Simulation summary

| crystal | space group | case | method | remark | E_bind (Fermi level at the host's own trapped hole's level, positive means attraction) [eV] |
|---|---|---|---|---|---|
| HfZrO4 | Pc | W on Hf's site next to a vacancy of Hf, an ordered alloy | HSE06 | the host may rearrange around W_Hf–v_Hf(+1); W_Hf–v_Hf can rearrange into a lower defect; v_Hf(0) can rearrange into a lower defect; the host may rearrange around v_Hf(0); v_Hf can rearrange into a lower defect; a level of W_Hf–v_Hf may be missing | -0.34 |